According to r2SCAN+rVV10, a vacuum-separated HfO2 (011) slab containing 8 cation planes and constructed from the non-centrosymmetric orthorhombic structure (space group Pca2_1) (polar axis c, with 3 HF taken up on each face per 37 Å² cell) (remark: not checked against measurements; includes the effect of the field from its faces' net charge) has a surface excess stress per side of the slab, parallel to the 5.22 Å cell axis (negative if compressive) of -1.37 N/m, a half the slab's total excess 2D stress perpendicular to the 5.22 Å lattice vector (tensile positive) of -2.63 N/m and an absolute in-plane excess shear stress per surface parallel to the 5.22 Å cell edge of 0.42 N/m.